Compound, Symmetry, Case, Functional, Result
Cd₃SnS₃Se, "P4/mmm, #123", in the unit cell of Cd₃ZnS₃Se, GGA-PBEsol, density of states within about 0.2 eV of the Fermi level 0.160 states/eV per atom
K4NaLiB2P4, Cm, at 3 GPa, SCAN, calculated band gap 2.16 eV
NiTaNb₂W₄, "C2/m, #12", "(001) biaxial strain, ε = -3%", rVV10, calculated band gap 0.00 eV
C₂N₂Se₃, "Pnma, #62", -, rVV10, shear modulus (Hill average) 6.72 GPa; Young's modulus (Hill average) 17.44 GPa; Poisson's ratio (Hill average) 0.298